Simulation summary

Q: What does r2SCAN+SOC give for the neutral point defect V_{Ge} in barium gold silver germanide BaAuAgGe2 (space group I-4m2) (supercell size: 25 atoms, reference: pure elements) (remark: doubtful: it includes the strain energy of another functional's geometry)?
A: The defect formation energy is 0.96 eV.

Task: estimate the r2SCAN+SOC result for the (100) face of intermetallic TiPd5Cu2 (space group I4/mmm) (9.8 Å thick).
Answer: E_vac − E_F 4.64 eV

Q: What does HISS give for the point defect Sn_{Co} in rhodium cobalt sulfide RhCo8S8 (space group I4/mmm) (1 out of 16) (remark: doubtful: the cell isn't fully relaxed)?
A: The density of states within about 0.4 eV of the Fermi energy is 0.192 states/eV per atom.

Q: What does r2SCAN+rVV10 give for the neutral point defect V_{Ga} (site 3 of 3) in intermetallic RhCo4Ga5 (space group P4/mmm) (calculated in a cell of 40 atoms) (remark: doubtful)?
A: The density of states within about 0.4 eV of the Fermi energy is 0.436 states/eV per atom, the spin polarization around the Fermi energy is 14.63 %, the net spin magnetic moment per cell is 2.583 Bohr magnetons and the maximum local spin moment is 0.757 Bohr magnetons.

Task: estimate the PBEsol result for a (11-20) slab of Hf4Sb2AsP (roughly 8 Å in thickness, outermost P sites occupied by N).
Answer: mean NN distance 2.508 angstrom, thickness d from the bottommost to the topmost atom 6.251 angstrom and distance from a substituent to the closest unsubstituted atom of the slab 2.112 angstrom

Q: What does HSE06 give for the (10-10) face of intermetallic AgCuNiSn (space group R-3m) (5.0 Å thick) (remark: doubtful: it includes the strain energy of another functional's geometry)?
A: The surface energy is 0.97 J/m².

Q: What does r²SCAN give for the point defect Ca_{Sr} in CrB-type SrGe (space group Cmcm) (1 out of 16)?
A: The density of states within about 0.4 eV of the Fermi energy is 0.338 states/eV per atom.

Task: estimate the PBEsol result for the calcium zirconium nitride CaZr3N4 (space group P63/mmc).
Answer: density of states within about 0.4 eV of the Fermi energy 0.253 states/eV per atom

Task: estimate the optPBE-vdW result for the neutral point defect V_{Zr} in zirconium tantalum tungsten carbide ZrTa2WC4 (space group I-4m2) (supercell size: 32 atoms, reference: pure elements).
Answer: defect formation energy 4.04 eV

Q: What does LDA give for the (110) surface of Ga2SnTe (space group I-42d) (13.1 Å film) (remark: doubtful: it includes the strain energy of another functional's geometry)?
A: The surface energy is 0.59 J/m².

Q: What does LDA give for the point defect As_{Bi} in Bi2Sb2Te3 (space group R-3m) (1 out of 8)?
A: The calculated occupied-unoccupied gap is 0.000 eV.

Task: estimate the HSEsol result for intermetallic CoAgCu (space group C2/m) (remark: doubtful: the cells may be in different spin or electronic states, so their differences needn't come from the stated change).
Answer: maximum local spin moment 2.135 Bohr magnetons

Task: estimate the r²SCAN result for the neutral point defect V_{C} in a sheet of Ta2CS2 (calculated in a cell of 35 atoms).
Answer: E_vac − E_F 5.53 eV

Task: estimate the PBEsol result for the americium chloride AmCl3 (space group P63/m) (remark: doubtful).
Answer: density of states within about 0.2 eV of the Fermi energy 1.856 states/eV per atom and spin polarization around the Fermi energy 100 %

Task: estimate the vdW-DF2 result for the (11-20) face of CsTiO6I (space group P312) (10.4 Å thick).
Answer: electron affinity χ 5.63 eV

Task: estimate the r²SCAN result for intermetallic Ta3In (space group P4/mmm).
Answer: bulk modulus B 169 GPa

Task: estimate the PET-OMAD-S (machine-learned potential) result for Nb2WS5Se (space group Cm) (remark: doubtful: it includes the strain energy of another functional's geometry).
Answer: heat of formation -1.02 eV atom⁻¹

Q: What does HSE06 give for the neutral point defect V_{Ir} (site 2 of 3) in intermetallic Sc6Ir5Pt (space group Cmmm) (supercell size: 36 atoms, reference: pure elements) (remark: doubtful: it includes the strain energy of another functional's geometry)?
A: The defect formation energy is 2.32 eV.

Task: estimate the optPBE-vdW result for the (11-20) face of tantalum vanadium boride TaVB4 (space group P6/mmm) (6.1 Å thick).
Answer: E_vac − E_F 5.19 eV

Task: estimate the PBEsol result for the (11-20) surface of ScHfN2 (space group R-3m) (7.9 Å film).
Answer: E_vac − E_F 2.59 eV

Task: estimate the r2SCAN+SOC result for the (010) face of Ga2Al2NP3 (space group Cm) (9.1 Å thick).
Answer: surface energy 0.78 J/m²

Task: estimate the PET-OMat-S (machine-learned potential) result for a neutral Se vacancy (next to 2 Cu) in a sheet of Cu2Sb2Se5 (36-atom cell, from the pure elements).
Answer: defect formation energy 0.29 eV

Q: What does r2SCAN+rVV10 give for the (010) surface of Pb2SeTe (space group C2/m) (17.8 Å film) (remark: doubtful: it includes the strain energy of another functional's geometry)?
A: The surface energy is 0.45 J/m².

Task: estimate the PBEsol result for the neutral point defect V_{Se} (next to 2 Hf and 1 Ta) in a sheet of hafnium zirconium tantalum selenide HfZrTa2Se8 (calculated in a cell of 36 atoms).
Answer: density of states within about 0.4 eV of the Fermi energy 0.348 states/eV per atom